Calculated properties

CaAg<sub>4</sub>Al<sub>8</sub> (I4/mmm) by r²SCAN => ħω_p (intraband, unscreened) 4.71 eV, position of the lowest plasmon resonance 13.61 eV, plasmonic FOM (−Re ε/Im ε) at 633 nm 0.24, opaque-surface solar absorptance α<sub>sol</sub> 31 %, daylight transmittance of a 10 nm film 11 %, spectral width of the indefinite-permittivity range 0.00 eV
LiRh<sub>2</sub>Be<sub>2</sub> (P4/mbm) by r²SCAN => real relative permittivity (n² − k²) at 633 nm -0.22, ε<sub>2</sub> at 633 nm 15